Within HSE06 ΔSCF on r2SCAN geometries, scandium at the hafnium position adjacent to lanthanum at the zirconium position in ordered Hf0.5Zr0.5O2 (space group Pc) (polar orthorhombic phase, Hf and Zr in alternate (001) planes, charge 0, atom: Sc with 7 O at 2.01 to 2.31 Å, part of the defect) (remark: such values missed their lab check, which had only other elements) is found to have a ΔEB(Sc 2p) relative to Sc_Hf (q = -1) of 0.12 eV.